DFT results

Rh2ZnAuBi8 [I4/mmm, No. 139] by PET-OMat-S (machine-learned potential) -> volume per atom 27.4 Å³ per atom
Ti3Pd4Si4 [Immm] by MACE-MPA-0 (machine-learned potential) -> volume per atom 15.1 Å³ per atom
Ba4NiBiO8 [Cmmm, No. 65], +1.5% uniaxial strain along [001] by GGA-PBEsol -> volume per atom 15.8 Å³ per atom
Sr2CuPd3P4 [P-4m2, No. 115], +1.5% biaxial strain in the (001) plane by r²SCAN -> volume per atom 18.2 Å³ per atom
TaWSSe3 [P-3m1, No. 164], at 8 GPa by LDA -> volume per atom 17.7 Å³ per atom
Cu6InGe [P4/mmm, No. 123] by PET-OMat-S (machine-learned potential) -> volume per atom 13.5 Å³ per atom
CrNi6Sb [P4/mmm, No. 123] by r²SCAN -> volume per atom 11.8 Å³ per atom
Mn2Ga2S5 [P-3m1, No. 164], spins alternating (11-20) planes by r2SCAN+rVV10 -> volume per atom 19.8 Å³ per atom
Ti4VAl3 [I4/mmm, No. 139] by r²SCAN -> volume per atom 15.8 Å³ per atom
ScWN3 [R3c, No. 161] by r²SCAN -> volume per atom 11.6 Å³ per atom
ZrIr8 [I4/mmm, No. 139] by GGA-PBEsol -> volume per atom 14.7 Å³ per atom
W2MnTe4Se2 [P3m1, No. 156] by r2SCAN+rVV10 (remark: not the ground state) -> volume per atom 24.9 Å³ per atom
Cu3NbSeTe3 [R3m, No. 160] by HSE -> volume per atom 26.3 Å³ per atom
CrTaF6 [P4/mmm, No. 123], P4/mmm order with 67% unlike pairs by GGA-PBEsol -> volume per atom 16.7 Å³ per atom
ordered Hf0.5Ti0.5O2 [Cmmm, No. 65] by r²SCAN -> volume per atom 11.4 Å³ per atom
Al2B3N3P2 [R3m] by vdW-DF2 -> volume per atom 11.4 Å³ per atom